| Crystal | Symmetry | Case | Theory | Remark | Result | experiment |
|---|---|---|---|---|---|---|
| hexagonal N3 Nb1 Ta2 (10-10) | P-62c | 13.6 Å film | DFT-PBE | - | E_vac − EF 4.5 eV | - |
| TlSe-type InTe (1 0 0) | - | 4.3 Å film | DFT-PBE | - | surface energy per unit area 0.1 J/m² | - |
| B1 PbTe (0 0 1) | - | 16.4 Å film | HSE06@PBE | - | computed minimum direct band gap 1.217 eV | bulk PbTe (rocksalt, Fm-3m): smallest direct gap = 0.32 eV (300 K) |
| diamond-cubic Ge (1 1 0) | Fd-3m | 18.3 Å film, hydrogen-capped | DFT-HSE06 | - | VBM depth below vacuum 4.7 eV | - |
| BaTiO3 | Amm2 | neutral H interstitial, 30-atom cell | DFT-PBEsol | - | max. displacement of host atoms 0.215 Å | - |
| rhombohedral ordered Hf0.5Zr0.5C | R-3m | neutral Hf antisite on the Zr site (Hf_Zr), 28-atom cell | DFT-PBE | - | DOS near EF (about ±0.4 eV) 0.155 states/eV per atom | - |
| monoclinic C10 In1 Si9 | Pm | close pair | DFT-r2SCAN | doubtful: it includes the strain energy of another functional's geometry | pair binding energy (negative = bound) -0.442 eV | - |
| LaLuAl2O6 | Imm2 | - | LAK | - | conduction-band effective mass 0.85 mₑ | - |
| rhombohedral Bi1 O6 Ru2 Ti1 | R3 | - | revPBE | doubtful: it includes the strain energy of another functional's geometry | formation energy -1.2 eV per atom | - |
| monoclinic Ag1 As4 Au3 O12 | C2 | - | PBE+D3 | doubtful: it includes the strain energy of another functional's geometry | formation energy referenced to the C2/c phases of AgAsO3 and AuAsO3 18.21 meV/atom | - |
| D023 ZrAl3 | I4/mmm | (100) surface, 4.0 Å film | DFT-r2SCAN | - | DOS near EF (about ±0.2 eV) 0.523 states/eV per atom | - |
| rhombohedral Pb4 Se5 Sn1 (11-20) | R-3m | 8.6 Å film | DFT-r2SCAN | - | VBM depth below vacuum 4.6 eV | - |
| zinc-blende AlP (1 1 0) | F-43m | 5.8 Å film | DFT-PBEsol | - | electron affinity (EA) 5.2 eV | - |
| lautite (CuAsS) | - | neutral Cu antisite on the As site (Cu_As), 24-atom cell | DFT-r2SCAN | - | DOS near EF (about ±0.4 eV) 0.271 states/eV per atom | - |
| CuAl2-type Zr2Fe (1 0 1) | - | 8.3 Å film | DFT (LDA) | doubtful: it includes the strain energy of another functional's geometry | surface energy per unit area 2.1 J/m² | - |
| rhombohedral Cd1 Ge1 Se2 | R3m | nanosheet, 2 layers | rev-vdW-DF2 | doubtful | E_vac − EF 6.0 eV | - |